MACE-MPA-0 (machine-learned potential) run on SrMg2FeH8 in P-3m1, neutral H vacancy (next to 1 Fe), 36-atom cell, from the pure elements finished: ΔEf = 1.00 eV
DFT (r2SCAN) run on GeBiInTe4 in R3m, sheet, 2 layers (remark: doubtful) finished: IP = 4.87 eV